Computed values

Compound	Method	Work of separation per unit area [J m-2]	Closest atomic contact across the interface [Å]	Interface dipole potential [eV]
Ba3V2O8(0001) (R-3m) deposited on Al2O3(0001) (R-3c)	r²SCAN+rVV10	1.71	1.83	-2.48